When the band of the bend of OH bonded to Hf (mixed with the torsion of OH bonded to Hf; the lower in wavenumber of 2 such; one mode per cell) at the reacting site after the step Mo(CO)6 → Mo(CO)5* + CO on hydroxylated monoclinic HfO2(-111), with 2.3 terminal OH and 2.3 bridging OH per nm² (1.3 nm² cell) is calculated with r2SCAN+rVV10 (remark: such values missed their lab check in r2SCAN+rVV10; the product may have lower forms; less sure, as it couples to atoms that were held), the harmonic frequency is 711 cm^-1 and the harmonic frequency with H replaced by D is 556 cm^-1. We ran r2SCAN+rVV10 on a gain peak (mostly the O-H stretch of OH bonded to Si) in the infrared difference spectrum (after less before, reacting groups only, field normal to the surface, 20 cm-1 line width) of the step O-HfCl3* + N2H4 → O-HfCl2(NHNH2)* + HCl (earlier: HfCl4 binds at O-H and loses Cl as HCl) on hydroxylated α-cristobalite SiO$_2$(101) (single silanols, 4.9 OH/nm²) (simulation cell of 1.6 nm²) (remark: such values missed their lab check in r2SCAN+rVV10; the product may have lower forms) and found that its harmonic frequency is 3826 cm^-1. We ran DFT (r2SCAN) on the $\mathrm{N_{O}}$–$\mathrm{N_{O}}$ complex in cuprite Cu$_2$O (charge -1, D2d symmetry, local vibrational mode: the 2nd highest of 3, 2-fold degenerate) (remark: its lab check passed, but had no case like this; a nearby empty level may soften the modes too much) and found that its harmonic vibrational frequency is 698 cm^-1, its harmonic frequency from the reduced set of displacements used to compare functionals is 701 cm^-1 and its harmonic LVM frequency (defect nitrogen pair as ¹⁵N¹⁵N instead of ¹⁴N¹⁴N) is 680 cm^-1. We ran r2SCAN+rVV10 on the band of the rock of CH3 bonded to Si (mixed with the antisymmetric Si-C stretch of CH3 bonded to Si; the 3rd highest in wavenumber of 3 such; 3 modes per cell) at the reacting site after the step Si-H* + SiMe3(NMe2) → Si-SiMe3* + HNMe2 on Si(111), with one H on each top Si atom (1.2 nm² cell) (remark: the product may have lower forms) and found that its intensity-weighted band center in the harmonic approximation is 689 cm^-1 and its harmonic frequency with H replaced by D is 538 cm^-1. When the $\mathrm{H_{i}}$–$\mathrm{P_{N}}$ complex in gallium nitride (GaN) (charge +1, Cs symmetry, local vibrational mode: the 2nd highest of 6 found about its light atoms, a bend or wag of H across its bond to N) is calculated with DFT (r2SCAN) (remark: the structure may be metastable in r2SCAN), the harmonic vibrational frequency is 1103 cm^-1, the harmonic wavenumber with deuterium substituted for the hydrogen atom of the defect is 810 cm^-1 and the ν̃_harm (¹⁴N → ¹⁵N at an N 1.02 Å from the defect H) is 1102 cm^-1. We ran ωB97X-D3(BJ) on gaseous OF2⁻ (doublet, much stretched, anion of: oxygen difluoride) and found that its harmonic frequency 1 of 3 (lowest to highest) is 129 cm^-1, its harmonic frequency 2 of 3 (lowest to highest) is 362 cm^-1 and its harmonic frequency 3 of 3 (lowest to highest) is 948 cm^-1. We ran DFT (r2SCAN) on the $\mathrm{H_{i}}$–$\mathrm{C_{Al}}$ complex in sapphire (Al$_2$O$_3$) (charge 0, C3 symmetry, local vibrational mode: the highest of 4, mainly a stretch of C-H) and found that its harmonic vibrational frequency is 3669 cm^-1, its harmonic wavenumber with deuterium substituted for the hydrogen atom of the defect is 2691 cm^-1 and its harmonic wavenumber ν̃ with the defect's carbon-12 atom replaced by carbon-13 is 3659 cm^-1. When gaseous CdCl2⁻ (doublet, anion of: cadmium dichloride) is calculated with ωB97X-D3(BJ), the harmonic frequency 1 of 3 (lowest to highest) is 73 cm^-1, the harmonic frequency 2 of 3 (lowest to highest) is 244 cm^-1 and the harmonic frequency 3 of 3 (lowest to highest) is 254 cm^-1. We ran DFT (r2SCAN) on the $\mathrm{H_{i}}$–$\mathrm{Mg_{Si}}$ complex in beta-N$_4$Si$_3$ (charge 0, Cs symmetry, further mode above the host's phonon bands: the 2nd highest of 2, largest on an N with 2 Si and 1 Mg as neighbours) and found that its harmonic vibrational frequency is 1182 cm^-1. We ran DFT-PBEsol on the band of the Si-H stretch of SiH bonded to Ge and two Si (one mode per cell) at the reacting site after the step GeH4(g) → GeH3* + H* (at the two atoms of one dimer (bare Si and bare Si)) on clean Si0.75Ge0.25(001)-2×1 (simulation cell of 2.4 nm²) (remark: the product may have lower forms) and found that its harmonic frequency is 2087 cm^-1. When the $\mathrm{Cl_{O}}$–$\mathrm{Be_{Ga}}$ complex in β-Ga$_2$O$_3$ in C2/m, no. 12 (charge 0, at a 4-fold site of Ga and a 3-fold site of O, Cs symmetry, local vibrational mode: the 2nd highest of 2) is calculated with RPBE at r2SCAN's lattice (remark: its lab check passed, but had no case like this; may lie within the host's longitudinal optical band), the harmonic vibrational frequency is 833 cm^-1. We ran rev-vdW-DF2 on the band of the bend of GeH bonded to three Ge (2 modes per cell) at the reacting site before the step GeH4(g) → GeH3* + H* (at two bonded surface atoms (bare Ge and bare Ge)) on otherwise hydrogen-terminated Ge(110) surface (simulation cell of 1.4 nm²) and found that its intensity-weighted band center in the harmonic approximation is 546 cm^-1. When interstitial O in zinc-blende SiGe in F-43m (an ordered alloy, charge 0, Cs symmetry, local vibrational mode: the 2nd highest of 2) is calculated with PBEsol at r2SCAN's lattice, the harmonic frequency calculated in the 64-atom host supercell with one k-point is 482 cm^-1. When gaseous PtBr3 (name: platinum tribromide) is calculated with ωB97X-D3(BJ), the harmonic frequency 1 of 6 (lowest to highest) is 17 cm^-1, the harmonic frequency 2 of 6 (lowest to highest) is 75 cm^-1, the harmonic frequency 3 of 6 (lowest to highest) is 97 cm^-1, the harmonic frequency 4 of 6 (lowest to highest) is 260 cm^-1, the harmonic frequency 5 of 6 (lowest to highest) is 293 cm^-1 and the harmonic frequency 6 of 6 (lowest to highest) is 309 cm^-1. When the $\mathrm{H_{i}}$–$\mathrm{Hf_{Zr}}$ complex in monoclinic O$_2$Zr (charge +1, C1 symmetry, local vibrational mode: the highest of 2, mainly a stretch of O-H) is calculated with PBEsol at r2SCAN's lattice, the harmonic vibrational frequency is 3285 cm^-1. When the $\mathrm{H_{i}}$–$\mathrm{V_{B}}$ complex in hexagonal BN (at the measured lattice, charge 0, Cs symmetry, local vibrational mode: the only one, mainly a stretch of N-H) is calculated with DFT-PBEsol, the harmonic vibrational frequency is 3114 cm^-1. When interstitial C next to interstitial O in 4H-SiC in P63mc (4H polytype, charge 0, C1 symmetry, local vibrational mode: the 4th highest of 6) is calculated with DFT (r2SCAN) (remark: may lie within the host's longitudinal optical band), the harmonic vibrational frequency is 982 cm^-1 and the harmonic wavenumber ν̃ with the defect's carbon-12 atom replaced by carbon-13 is 978 cm^-1. When the band of the umbrella of CH3 bonded to C (one mode per cell) at the reacting site after the step EtSH → SEt* + H* (EtSH dissociates at a bond to H) on bare Mo(110) (1.1 nm² cell) is calculated with rev-vdW-DF2 (remark: such values missed their lab check in r2SCAN+rVV10; the product may have lower forms), the harmonic frequency is 1355 cm^-1. When the band of the torsion of NH2 bonded to Al (mixed with the wag of NH2 bonded to Al; the higher in wavenumber of 2 such; one mode per cell) on AlN(0001) with 0.75 ML NH$_2$ and 0.25 ML NH$_3$ on the top-layer Al atoms (simulation cell of 1.0 nm²) is calculated with r2SCAN+rVV10 (remark: the slab has an unscreened polarization field), the harmonic frequency is 614 cm^-1. When $\mathrm{Al_{La}}$ in hexagonal La$_2$O$_3$ (charge 0, C3 but nearly C3v symmetry, local vibrational mode: the 3rd highest of 3, mainly a stretch of O-Al) is calculated with HSE06 at r2SCAN's lattice (remark: its lab check passed, but had no case like this), the harmonic vibrational frequency is 610 cm^-1. When gaseous Ti(O)H⁺ (singlet, cation of: hydridooxotitanium) is calculated with ωB97X-D3(BJ), the harmonic frequency 1 of 3 (lowest to highest) is 640 cm^-1, the harmonic frequency 2 of 3 (lowest to highest) is 1209 cm^-1 and the harmonic frequency 3 of 3 (lowest to highest) is 1913 cm^-1. When gaseous NHCl2⁺ (doublet, cation of: dichloroamine) is calculated with ωB97X-D3(BJ), the harmonic frequency 1 of 6 (lowest to highest) is 341 cm^-1, the harmonic frequency 2 of 6 (lowest to highest) is 431 cm^-1, the harmonic frequency 3 of 6 (lowest to highest) is 811 cm^-1, the harmonic frequency 4 of 6 (lowest to highest) is 946 cm^-1, the harmonic frequency 5 of 6 (lowest to highest) is 1386 cm^-1 and the harmonic frequency 6 of 6 (lowest to highest) is 3480 cm^-1. When the band of the skeletal bend at B bonded to two F and Ru (the higher in wavenumber of 2 such; one mode per cell) at the reacting site before the step F* + BF2* → BF3 (earlier: BF3 dissociates at its bond to F) on bare Ru(0001) (1.0 nm² cell) is calculated with rev-vdW-DF2 (remark: such values missed their lab check in r2SCAN+rVV10), the harmonic frequency is 545 cm^-1. When the $\mathrm{O_{P}}$–$\mathrm{Cd_{In}}$ complex in indium phosphide (InP) (charge 0, C3v symmetry, local vibrational mode: the 2nd highest of 2, in a phonon gap) is calculated with PBEsol at r2SCAN's lattice (remark: its lab check passed, but had no case like this; the structure may be metastable in r2SCAN), the harmonic frequency calculated in the 64-atom host supercell with one k-point is 215 cm^-1.